## Pd3RuSc4 (P4/mmm, #123), (110) surface, 6.8 Å thin film
DFT-PBEsol results
surface formation energy: 1.61 J/m2

## In3ZnAg3 (P63/mmc, #194), (0001) surface, 8.9 Å thin film
PET-OMAD-S (machine-learned potential) results
surface formation energy: 0.80 J/m2

## Bi2SnZr6 (P-62m, #189), (10-10) surface, 20.0 Å thin film
AM05 results
remark: doubtful: it includes the strain energy of another functional's geometry
surface formation energy: 1.47 J/m2

## MnFeB3 (Cmcm), (001) surface, 5.9 Å film
DFT-HSE06 results
remark: doubtful: it includes the strain energy of another functional's geometry
surface formation energy: 2.57 J/m2

## Ti3CN2 (Cmcm, #63), (110) surface, 8.0 Å thin film
rVV10 results
remark: doubtful: it includes the strain energy of another functional's geometry
surface formation energy: 2.30 J/m2

## DyLiSe2 (R-3m, #166), (11-20) surface, 4.0 Å thin film
DFT-PBEsol results
surface formation energy: 0.68 J/m2

## HfV2WN2 (P4mm), (110) surface, 6.5 Å film
DFT-PBEsol results
surface formation energy: 2.18 J/m2

## ZnNiBa2 (R3m, #160), (11-20) surface, 8.7 Å thin film
WC results
surface formation energy: 0.85 J/m2

## Ga6VTi5 (Immm, #71), (001) surface, 5.8 Å thin film
BEEF-vdW results
remark: doubtful: it includes the strain energy of another functional's geometry
surface formation energy: 1.45 J/m2

## Zr2Hf6N (Fm-3m, #225), (111) surface, 10.3 Å thin film
r2SCAN+SOC results
remark: doubtful: it includes the strain energy of another functional's geometry
surface formation energy: 1.88 J/m2

## lithium cadmium borate (LiCdBO3) (P-1, #2), (001) surface, 11.0 Å thin film
DFT-PBEsol results
surface formation energy: 0.32 J/m2

## TlScGeBr6 (P312, #149), (11-20) surface, 3.5 Å thin film
DFT-r2SCAN results
surface formation energy: 0.16 J/m2

## SrMgH4 (Cmc21), (010) surface, 6.6 Å film
DFT-r2SCAN results
surface formation energy: 0.36 J/m2

## TlCs2As (P21/m, #11), (010) surface, 5.0 Å thin film
WC results
remark: doubtful: it includes the strain energy of another functional's geometry
surface formation energy: 0.20 J/m2

## AlCoMn2 (P4mm, #99), (110) surface, 6.0 Å thin film
DFT-HSE06 results
remark: doubtful: it includes the strain energy of another functional's geometry
surface formation energy: 1.29 J/m2

## Mo4W2Nb (I4mm, #107), (100) surface, 4.7 Å thin film
DFT-r2SCAN results
remark: doubtful: the cell's symmetry or starting geometry may have kept it from a lower structure
surface formation energy: 3.73 J/m2

## Cd2ZnSSe2 (P3m1), (11-20) surface, 4.1 Å film
PET-OMat-S (machine-learned potential) results
surface formation energy: 0.22 J/m2

## CuGeP2 (I-42d, #122), (110) surface, 5.6 Å thin film
PET-OMAD-S (machine-learned potential) results
surface formation energy: 0.94 J/m2

## Al2Pd8Sb (C2/m, #12), (100) surface, 13.2 Å thin film
DFT-PBEsol results
surface formation energy: 1.78 J/m2

## CdCu2GeSTe3 (Cm, #8), (010) surface, 4.2 Å thin film
DFT-PBEsol results
surface formation energy: 0.41 J/m2

## PBr5 (Pbcm), (001) surface, 8.4 Å film
DFT-r2SCAN results
remark: doubtful: it includes the strain energy of another functional's geometry
surface formation energy: 0.08 J/m2

## TaZrSi (I4/mmm, #139), (001) surface, 7.3 Å thin film
DFT (LDA) results
remark: doubtful: it includes the strain energy of another functional's geometry
surface formation energy: 2.00 J/m2

## PdBi2 (Fm-3m, #225), (110) surface, 9.5 Å thin film
DFT-HSE06 results
remark: doubtful: it includes the strain energy of another functional's geometry
surface formation energy: 0.57 J/m2

## Ru5Zr4Y (P4/mmm, #123), (110) surface, 4.6 Å thin film
DFT-r2SCAN results
surface formation energy: 2.01 J/m2